DFT results

r2SCAN with semicore states run on amorphous ternary oxide containing gallium and zinc in a mole ratio of 2 to 1, O atom (bonded to 1 Ga and 2 Zn at 1.82 to 1.95 Å), pristine, quenched model 8 (remark: such values missed their lab check; a learned potential made the glass) finished: ¹⁷O quadrupolar coupling constant C_Q = 4.91 MHz
r2SCAN (VASP) run on C [Fd-3m], V on C's site at the intrinsic stacking fault on (111), charge +1 (remark: not checked against measurements; a lower structure may be missing) finished: segregation energy at the site closest to the fault plane (negative = bound) = -0.481 eV
RPBE//rev-vdW-DF2 run on SiH2CH3* → CH3* + SiH2* on the Ni/Si-terminated NiSi(010) surface (b < a < c) (remark: a bond is so stretched that an adsorbate may be little more than its pieces) finished: forward activation barrier from the adsorbed reactant = 0.99 eV
rev-vdW-DF2 run on pristine (110) surface of rutile TiO2, ordered monolayer of the sulfonic acid C8H18O3S (R-SO3H → RSO3* + H*, R = octyl, H* on a surface anion), molecules packed at 5.23 per nm², 2 to a cell (remark: not checked against measurements; sensitive to the slab's thickness; not every molecule is bonded to the surface; protons moved, so the layer isn't quite the equation's product) finished: per-molecule reaction energy ΔE_r (from the uncoated surface and gaseous reactant, ΔE_r < 0 favorable) = -2.07 eV, SAM formation energy per area vs the unfunctionalized surface and gas-phase precursor (favorable when negative) = -10.8 eV/nm²